DFT results

## Sb4SSe5 (C2/m)
r2SCAN+D3(BJ) results
DOS within ~0.2 eV of EF: 0.091 states/eV per atom

## Ag2CuAsSe4 (Fmm2)
DFT (PBEsol) results
calculated density: 5.856 g/cm3
⟨dNN⟩: 2.441 angstrom